CsRb₄Ca₂As₃ (I4/mmm) was studied in AM05, where its mixing enthalpy with respect to I4/mmm Rb₅Ca₂As₃ and I4/mmm Cs₅Ca₂As₃ equals 1.109 meV per atom. Within AM05, Cs₃Rb₂Ca₂As₃ (Imm2) is found to have a mixing enthalpy with respect to I4/mmm Rb₅Ca₂As₃ and I4/mmm Cs₅Ca₂As₃ of 5.942 meV per atom.